Simulation summary

r²SCAN predicts that CaPb3Te4 (Cmmm) (temperature: 600, carriers: holes, doping: 19) has a p-type power factor anisotropy at 600 K (AMSET, best-axis peak over worst-axis value at the same doping) of 2.1, a dimensionless figure of merit at 600 K, optimized over hole concentration, for an assumed phonon thermal conductivity of 0.36, a hole deformation potential Ξ_h of 2.1 eV and an optical dielectric constant (AMSET input) of 15.4.
r²SCAN predicts that Tl2GeS3 (P-1) (temperature: 600, carriers: holes, doping: 19) has a p-type power factor anisotropy at 600 K (AMSET, best-axis peak over worst-axis value at the same doping) of 6.8, a dimensionless figure of merit at 600 K, optimized over hole concentration, for an assumed phonon thermal conductivity of 0.22, a hole deformation potential Ξ_h of 1.5 eV and an optical dielectric constant (AMSET input) of 6.9.